Task: estimate the ωB97X-D3(BJ) result for gaseous SiH2(NMe2)2 (name: bis(dimethylamino)silane).
Answer: distance between the central Si atom and a coordinating H atom 1.493 Å, distance between the central Si atom and a coordinating N atom 1.714 Å, H–Si–H angle 108 °, min ∠H-Si-N 104 °, widest H–Si–N angle 116 ° and N–Si–N angle 110 °

Q: What does optB88-vdW//r2SCAN+rVV10 give for the reaction N-H* + Ru(EtCp)2 → N-Ru(EtCp)* + EtCpH (Ru(EtCp)2 = bis(ethylcyclopentadienyl)ruthenium) at a full inhibitor layer of pivalic acid (bound by tBuCOOH + NH2* → C5H9O2* + NH3; 3.4 per nm²), less one molecule per cell, on a-Si₃N₄ slab terminated by NH₂ (4.3 nm⁻²) and NH (4.3 nm⁻²) (1.16 nm² surface unit cell) (remark: not checked against measurements; its edge-sharing tetrahedra may be unusually reactive; one patch of a glass that a learned potential made; the slab has a lower form)?
A: The reaction energy from the separated reactants to the adsorbed products is 2.38 eV and the reaction energy including product desorption, relative to the separated reactants is 2.00 eV.

Task: estimate the rev-vdW-DF2//PBE0-D3(BJ) result for the gas-phase reaction AlHI2 → AlI + HI (remark: the same calculation in ωB97M-V missed its lab check on main-group barriers).
Answer: activation enthalpy at 298 K (one step) 194.8 kJ mol⁻¹

Q: What does DD-r2SCAN give for an Ag interstitial (Agᵢ) in alpha-quartz silicon(IV) oxide (energetically preferred configuration in each charge state) (remark: the supercell may bias an open shell's anisotropy; not checked against measurements)?
A: The lowest eigenvalue of the elastic dipole tensor in charge state +2, with the Fermi level at the VBM (positive for lattice expansion) is -0.8 eV, the elastic dipole tensor, middle principal component, q = +2, EF at VBM, positive if the defect expands the lattice is -0.3 eV and the P1 in the +2 charge state for EF = Ev (elastic dipole principal values ordered P1 ≥ P2 ≥ P3, positive for dilatation of the crystal) is 5.8 eV.

Q: What does DFT (r2SCAN) give for Mnᵢ diffusion in CuAu-I ordered GaInAs₂ (an ordered alloy, path: the lowest for long-range travel within one plane, charge +2) (remark: not checked against measurements)?
A: The lowest eigenvalue of the saddle-point elastic dipole tensor relative to the orientation-averaged ground state (positive for lattice expansion) is 0.4 eV, the middle principal value of the elastic dipole difference between the transition state and the orientational average of the ground state, positive for expansion is 0.8 eV and the maximum eigenvalue of the elastic dipole difference P_saddle − ⟨Pgs⟩, with ⟨ ⟩ the average over orientations (positive = expansive) is 2.6 eV.

Q: What does r2SCAN ΔSCF on r2SCAN+rVV10 geometries give for a surface Ru atom (bonded to 6 Al and 4 Ru, and to C of the adsorbate; 0.1 Å above the adsorbate-free surface's top heavy atom) beside intact adsorbed CO on bare RuAl(110) (coverage 1.00 per nm²) (remark: its lab check passed, but had no case like this)?
A: The XPS chemical shift of Ru 3d5/2 from the substrate component is 0.59 eV, the initial-state contribution to the Ru 3d5/2 core-level shift relative to the substrate peak is 0.47 eV and the final-state term of ΔEB(Ru 3d5/2) relative to the substrate peak is 0.12 eV.

Task: estimate the B3LYP-D4/C-PCM result for the first transition state in the aqueous cleavage of the Si-O bond of Si(OH)3-OGa(OH)2(H2O) (a cluster model of a silicate of Ga) by HF with H3O⁺ (3 further explicit waters, etchant at 1 mol/L, its parts already together, associative path; at this point: Si-F forms and H transfer).
Answer: length of the Si–O bond to the leaving group 1.623 Å, imaginary frequency (absolute value) 199 cm⁻¹, bond-forming Si–F distance 2.148 Å and entering group–reaction centre–leaving group angle 85 °

Q: What does r2SCAN+rVV10 give for the tetragonal polymorph of HfO₂ (P42/nmc) (on a (001) polar-phase template at -3% epitaxial strain, each phase in its own minimum-energy orientation)?
A: The effective number of nearest neighbors of Hf is 6.5, the mean Hf bond length is 2.121 Å, the effective number of nearest neighbors of O is 3.3 and the mean O bond length is 2.121 Å.

Q: What does rev-vdW-DF2 give for B atom adsorbed on Mo(110) at an O precoverage of 8.0 nm⁻² (1.12 nm² surface supercell) (remark: this method missed its lab check on clean surfaces)?
A: The E_f (vs. BH₃(g), H₂(g)) is -0.71 eV and the change in adsorption energy relative to the clean surface (positive = weaker binding) is 0.26 eV.

Q: What does harmonic transition-state theory on RPBE//rev-vdW-DF2 give for the reaction Rh(cod)(Cp)* → Rh(cyclo[CCHCHCHCH])(cod)* + H* on Rh(111) precovered with 10.2 H per nm² (1.57 nm² cell, cod: 1,5-cyclooctadiene) (remark: the barrier may be too high, as the path starts above the reactants' lowest state; may be too fast, as any rise to the separated fragments isn't counted; the reactant is unbound in this method, so this means little)?
A: The lg(k_fwd/s⁻¹) at 200 °C is 8.9, the lg(k_fwd/s⁻¹) at 300 °C is 9.6 and the lg(k_fwd/s⁻¹) at 400 °C is 10.2.

Q: What does optB88-vdW//r2SCAN+rVV10 give for the reaction N-H* + MoF6 → N-MoF5* + HF on amorphous Si₂N₂O substrate exposing 1.7 NH₂, 3.4 OH and 3.4 NH sites per square nanometer (1.18 nm² surface unit cell) (remark: not checked against measurements; its edge-sharing tetrahedra may be unusually reactive; one patch of a glass that a learned potential made; other bonds change too; the slab has a lower form)?
A: The reaction energy including product desorption, relative to the separated reactants is -0.03 eV.

Q: What does r2SCAN + Boltzmann transport give for NiMgGe (space group Pnma) (remark: this method missed its lab check)?
A: The electron-phonon resistivity at 673 K along [100] is 74.7 uOhm cm, the electrical resistivity due to phonon scattering at 673 K, current along b is 30.0 uOhm cm, the c-axis phonon-limited resistivity at 673 K is 40.3 uOhm cm and the direction-averaged phonon-limited resistivity at 673 K is 41.9 uOhm cm.

Task: estimate the optB88-vdW//rev-vdW-DF2 result for the reaction Mo(H2O)N* → MoN* + H2O* on Mo/N-terminated β-Mo2N(001) (remark: this method puts whole depositions too far uphill).
Answer: ΔE of reaction with adsorbates at infinite separation 0.29 eV

Q: What does hybrid DFT (HSE06) give for an interstitial N2 molecule in amorphous In-Zn oxide (In:Zn = 1:1) (at a site beside a void where it rests at charge 0 as an N2 molecule, with N bonded to In at 2.41 Å, and N bonded to no metal, Fermi level at the conduction band minimum, against N2 gas) (remark: a learned potential made the glass; not checked against measurements; without dispersion; one site in one model)?
A: The formation energy of the defect in the 0 charge state is 1.54 eV.

Q: What does HISS give for the •Si≡Si3 defect near the Si₂N₂O/Si(001) interface (1.0 Å into the Si from interface 2, total charge -1, reaction: Si-H + H in a bond of the channel → bare Si + H2) (remark: one path at one site in one model; the bonds that change differ from those named; the same calculation in HSE06 missed its lab check)?
A: The energy of the initial state relative to the neutral dangling bond alone, H2 in the gas and an electron at the conduction edge of Si is -0.58 eV and the energy of the transition state relative to the neutral dangling bond alone, H2 in the gas and an electron at the conduction edge of Si is 1.62 eV.

Q: What does HSE06 on r2SCAN geometries give for an O atom (neighbours Ga at 1.86 Å (which has 4 O), Ga at 1.95 Å (4 O), Ga at 2.02 Å (4 O); 2.91 Å from the defect) at an O vacancy (charge +1; the missing O was bonded to 2 Ga and 1 Zn; nearest metals Ga at 1.8 Å, Ga at 2.1 Å, Zn at 2.4 Å, Ga at 2.8 Å and Ga at 3.2 Å) in amorphous Ga-Zn-O with Ga:Zn = 5:1 (remark: a learned potential made the glass; this form is never the stable one in HSE06)?
A: The Ns↑ − Ns↓ in the atom's PAW sphere is 0.016 electrons and the atomic p spin population (PAW sphere) is 0.038 electrons.

Q: What does r2SCAN + Kubo-Greenwood on PBEsol geometries give for randomly placed Zr atoms on Al sites in ZrAl (space group Cmcm) (6.2 per 100 lattice sites, or 12% of the Al sites, atoms at rest, averaged over directions) (remark: not checked against measurements)?
A: The electrical resistivity in the T → 0 limit is 135 uOhm cm and the specific residual resistivity of the defects ρ0/c is 22 μΩ cm per % of sites.

Q: What does DFT-PBEsol give for the Ir2Si-terminated MnP-type IrSi(101) / 7 atomic planes of Ta-terminated rock-salt TaN(111) / Ir2Si-terminated MnP-type IrSi(101) junction (stack listed bottom to top, 4:12:4 surface unit cells, maximum strain 3.1%, twist between close-packed rows of successive crystals 13° then 13°, leads aligned) (remark: the same calculation in r2SCAN missed its lab check; an idealized interface; a layer is distorted or partly rebuilt; a lower structure may exist)?
A: The Wad between TaN and the overlying IrSi is 5.47 J m-2.

Q: What does HSE06 on r2SCAN geometries give for an O atom (bonded to 2 In, 1 Ga and 1 Zn; to 1 In, 1 Ga and 1 Zn without the defect; 3.04 Å from the defect) at an O vacancy holding one H (charge -1; as H on metal; the missing O was bonded to 2 In and 1 Zn; nearest metals Zn at 1.4 Å, Ga at 1.5 Å, In at 2.4 Å, Zn at 2.9 Å and Zn at 3.5 Å) in amorphous InGaZnO4 (cooled at 3 K/ps) (remark: such values missed their lab check; a learned potential made the glass; metals trap two of the electrons, and in HSE06 such forms are almost never as stable as charge +1; the sign means little, as η is near 1)?
A: The ¹⁷O quadrupolar coupling constant C_Q is -3.49 MHz.

Task: estimate the scalar-relativistic LDA result for the Ba + Tl system (two neutral atoms in free space) (lowest electronic state found, unrestricted calculation) (remark: unlike r2SCAN's).
Answer: number of unpaired electrons (nα − nβ) at r = 1 Å 3 and number of unpaired electrons (nα − nβ) at r = 2.2 Å 1

Q: What does r2SCAN+rVV10 give for La-substituted wurtzite AlN (33.3% cation-site substitution) (fully relaxed, single Al₃₂La₁₆N₄₈ SQS) (remark: this method missed its lab check)?
A: The k_t² is 3.4 %.

Task: estimate the RPBE//rev-vdW-DF2 result for SiO* dissociation to O* and Si* on NiSi(111) with mixed Ni/Si termination (remark: not checked against measurements).
Answer: ΔE of reaction with adsorbates at infinite separation -0.09 eV

Q: What does binary-encounter-Bethe (BEB) theory on Hartree-Fock orbitals with an ωB97M-V threshold give for gaseous CH2BrI (name: bromoiodomethane) (remark: not checked against measurements)?
A: The total cross section for ionization by electron impact at 10 eV is 0.0902 Å², the total cross section for ionization by electron impact at 12 eV is 1.03 Å², the total cross section for ionization by electron impact at 15 eV is 2.96 Å², the total cross section for ionization by electron impact at 20 eV is 5.87 Å², the total cross section for ionization by electron impact at 30 eV is 9.32 Å² and the total cross section for ionization by electron impact at 50 eV is 11.6 Å².

Task: estimate the PBE0-D3(BJ)//ωB97X-D3(BJ) result for the reactant complex of the gas-phase ligand exchange Rh(C2H4)2(acac) + BH3 → RhH(C2H4)2 + BH2OC(CH3)(CHC(CH3)(O)) (singlet; acac: acetylacetonate) (remark: not checked against measurements).
Answer: enthalpy relative to the separated reactants at 298 K -78.1 kJ mol⁻¹